Simulation summary

an isolated pair of neutral Ne and Rh atoms, lowest electronic state found, relative to the separate atoms
functional: scalar-relativistic r2SCAN
remark: not checked against measurements
interaction energy at a separation of 0.5 Å: 891.5 eV
interaction energy at a separation of 0.6 Å: 487.1 eV
interaction energy at a separation of 0.7 Å: 283.1 eV
interaction energy at a separation of 0.8 Å: 173.7 eV
interaction energy at a separation of 0.9 Å: 110.1 eV
interaction energy at a separation of 1 Å: 70.57 eV

the gas-phase reaction Fe(C2Me2)(CO)4 → Fe(C2Me2)(CO)3 + CO, C2Me2: 2-butyne
functional: a collision-limit estimate on CCSD(T)//PBE0-D3(BJ)
remark: not checked against measurements; a large T1 diagnostic
log10 k∞ (s⁻¹), upper bound, 200 °C: 10.6
log10 k∞ (s⁻¹), upper bound, 300 °C: 11.9
log10 k∞ (s⁻¹), upper bound, 400 °C: 12.8

a-Al₂O₃/a-InGaZnO₄ interface with a nearby oxygen vacancy, 2.0 Å into the amorphous Al2O3 from interface 2
functional: r2SCAN
remark: one site in one model; shallow levels aren't counted; a lower structure may be missing
Fermi-level-independent charge state in the band gap of amorphous InGaZnO₄: 2 e

H atom adsorbed on Ir(111) at a P precoverage of 5.0 nm⁻², 1.61 nm² cell
functional: RPBE//rev-vdW-DF2
remark: the same calculation in rev-vdW-DF2 missed its lab check on clean surfaces; the clean surface's cell may differ in width
weakening of adsorption relative to the clean surface (positive if weaker): 0.14 eV

disilicon dinitride oxide (Cmc2₁, No. 36), aluminum incorporated on the silicon sublattice (Al_Si), net spin 2 μB at charge +1 and 1 μB at charge 0
functional: DD-r2SCAN
generalised configuration coordinate offset ΔQ between the +1 and 0 charge states: 1.27 amu^½ Å
maximum atomic displacement between charge states +1 and 0: 0.11 angstrom

AlH(CH₃)₂* → Al(CH₃)₂* + H* on Al-precovered Al/Ni-terminated NiAl(110) (12.8 Al/nm²), 0.94 nm² cell
functional: RPBE//rev-vdW-DF2
remark: the surface itself rearranges; the top lies below the separated reactants or products
intrinsic activation energy of the surface step, from the adsorbed reactant: 0.19 eV
energy of the activated complex relative to the reactant in the gas phase: -0.63 eV
transition-state energy relative to that on the clean surface, both referenced to the gas phase: 0.37 eV

an interstitial O2 molecule in amorphous Ga-Zn oxide (Ga:Zn = 1:1), at a site beside a void where it rests at charge 0 as a triplet O2 molecule, with O bonded to Zn at 2.46 Å, and O bonded to no metal
functional: DD-PBE0
remark: a learned potential made the glass; not checked against measurements, and a related check on crystals missed; one site in one model
E_CBM - E(0/2-): 1.32 eV
E_CBM - E(0/-): 1.20 eV
E_CBM - E(-/2-): 1.44 eV

surface dissociation step Ti(NH)I₃* + * → TiNI₃* + H* on N/Ti-terminated TiN(100)
functional: optB88-vdW//rev-vdW-DF2
remark: this method puts whole depositions too far uphill
reaction energy with each species adsorbed separately: 0.89 eV

amorphous SiO₂ surface at a coverage of 4.1 OH per nm², F atom (in a molecule with no bond to the surface; bonded to C; F-C 1.31 Å; one of 4 alike) of intact adsorbed hexafluorobutadiene, coverage 0.69 per nm²
functional: HSE06 ΔSCF on r2SCAN+rVV10 geometries
remark: its lab check passed, but had no case like this; one small patch, and a learned potential made the glass; the surface is metastable, as it has a lower form
F 1s core ionization energy (relative to the vacuum level of the surface with no adsorbate, calibrated using one experimental peak): 694.02 eV

hydrolytic Si–O bond scission of Si(OCH₃)₂(CH₂CH₂CH₃)-OCH₃ by H₃O⁺ in aqueous acid, 3 further explicit waters, etchant at 1 mol/L, associative path
functional: ωB97M-V/SMD//B3LYP-D4
remark: this method missed its lab check; probably too high, as the hydronium must stay beside the bond
reactant complex (RC) electronic energy relative to infinitely separated reactants: -49.6 kJ mol⁻¹
ΔE_elec of TS1 (Si-O formation) vs. separated reactants: 8.7 kJ mol⁻¹
electronic energy of the intermediate adduct with respect to the isolated reactants: 0.2 kJ mol⁻¹
electronic energy of TS2 (Si-O bond cleavage and H transfer) relative to the separated reactants: 0.8 kJ mol⁻¹
electronic energy change from the isolated reactants to the product complex: -47.6 kJ mol⁻¹

electron-impact cracking of SbO(OH) gas to Sb(OH)⁺ + O + 2e⁻
functional: PBE0-D3(BJ)//ωB97X-D3(BJ)
remark: not checked against measurements
thermochemical threshold at 0 K: 12.63 eV

reaction ring-C6* → chain-C6* on Si-terminated IrSi(011) (axes b < a < c), chain-C6: a chain of bare carbon atoms, ring-C6: a ring of bare carbon atoms
functional: RPBE//rev-vdW-DF2
intrinsic activation energy of the surface step, from the adsorbed reactant: 0.83 eV

initially bare Si(100), with buckled dimers (p(2×2)), after adsorbing 8.5 F per nm², 1.18 nm² cell
functional: r2SCAN+rVV10
remark: a rebuilt layer, which a real surface needn't reach; this method missed its lab check on level shifts
vacuum level offset between the modified and unmodified surfaces (modified minus unmodified), referenced to the bulk-like region of the slab: 1.20 eV

amorphous In-Ga-Zn-O (In:Ga:Zn = 2:3:1), O atom (bonded to 1 In and 2 Ga at 1.85 to 2.12 Å), defect-free, quenched sample 1
functional: LAK on r2SCAN geometries
remark: such values missed their lab check; a learned potential made the glass
C_Q (e²qQ/h) of ¹⁷O: 4.30 MHz

hydroxylated α-Al2O3(1-102), with 4.1 terminal OH and 4.1 bridging OH per nm², surface O atom (bonded to H and Al; accepting an H bond from O; level with the surface's top heavy atom; one of 5 alike)
functional: HSE06 ΔSCF on r2SCAN+rVV10 geometries
oxygen 1s ionisation energy referred to the vacuum level and calibrated against one measured line: 536.30 eV
O 1s chemical shift referenced to the substrate's own O 1s line: 0.54 eV

gaseous CH2FI, name: fluoroiodomethane
functional: r2SCAN-D4//ωB97X-D3(BJ)
remark: not checked against measurements; not a one-electron transition, so may not be a spectrum's first strong band
VDE of the anion (dissociated into weakly bound fragments): 3.08 eV

substitutional aluminum (Al_Ga) near the interface in an amorphous HfO₂-on-InGa₃Zn₂O₈ stack, both layers amorphous, 1.1 Å into the amorphous InGa3Zn2O8 from interface 1
functional: TASK
remark: one site in one model; shallow levels aren't counted
Fermi-level-independent charge state in the band gap of amorphous InGa₃Zn₂O₈: 0.00 e

baddeleyite (zirconia), niobium incorporated on the zirconium sublattice (Nb_Zr), in its lowest form at each charge
functional: HSE06
remark: not checked against measurements
E(+/0) - E_VBM: 3.83 eV
pressure coefficient of the (+1/0) charge transition level with respect to the valence band edge: 12 meV/GPa
shift per unit pressure of the (+1/0) trap depth measured from the conduction band edge, EC − ET: -15 meV/GPa

wurtzite GaN with 16.7% Lu on the cation sublattice, (0001) film at -2% biaxial strain, one quasi-random Ga40Lu8N48 cell, single domain
functional: r2SCAN+rVV10
remark: this method missed its lab check
d33,f (clamped film, out-of-plane): 2.40 pm/V

shorted FeCAP made of (001)-oriented Pca21 Hf₀.₅Zr₀.₅O₂ and Au(111) electrodes, 8 cation planes thick, ordered alloy, fcc Au strained to fit the film, abrupt single-domain model, polarization counted from cubic fluorite, at the interface that the polarization points toward
functional: r2SCAN+rVV10
remark: not checked against measurements; an electrode reconstructed
N_contacts/A for Hf(film)–Au(electrode): 11.4 per nm²
shortest Hf(film)–Au(electrode) distance: 2.85 angstrom
average Hf(film)–Au(electrode) contact distance: 3.26 angstrom
N_contacts/A for Zr(film)–Au(electrode): 11.4 per nm²
shortest Zr(film)–Au(electrode) distance: 2.93 angstrom
average Zr(film)–Au(electrode) contact distance: 3.24 angstrom

Bi adatom on a freestanding GaSe monolayer
functional: r2SCAN+rVV10
ground-state charge for electron chemical potential at midgap: 0.00 e

InGaZnO4 (R3m) with Ta on 25% of the Ga sites (3.1×10²¹ cm⁻³), crystal with Ga and Zn in separate layers, periodic array of neutral dopants, at the undoped r2SCAN lattice, no spin-orbit coupling
functional: LAK on r2SCAN geometries
remark: not checked against measurements; dopant states pin the Fermi level, so the carrier count is an estimate
CB group velocity divided by that of the pristine host, corrected for supercell folding and taken at the level one electron per impurity atom would reach: 0.96
spectral weight of the unfolded conduction band at the hypothetical EF for n = N_dopant: 85 %
Ta-derived fraction of the conduction band (CB) at the nominal Fermi level for one electron per impurity: 7.8 %
CB weight on replaced host atom (undoped, at EF for n = N_dopant): 4.5 %

C-doped Rh(110) (one substitutional dopant, site 4.0 Å below the surface), C relaxes off the site
functional: r2SCAN+rVV10 on rescaled rev-vdW-DF2 geometries
remark: the same calculation in rev-vdW-DF2 missed its lab check on pure metals
substitution energy of C for Rh (C referenced to gas-phase CH₄ minus 2 H₂, Rh to solid Rh): 3.57 eV
impurity segregation energy, E(this site) − E(same site type 5.2 Å deep): 0.05 eV

MoO₂Cl on β-Mo₂N(001) with both Mo and N atoms in the terminating layer
functional: RPBE//rev-vdW-DF2
remark: the same calculation in rev-vdW-DF2 missed its lab check
Ead (negative = bound): -3.86 eV
ΔE_form (ref. Mo(s), HCl(g), H₂O(g), H₂(g)): -2.56 eV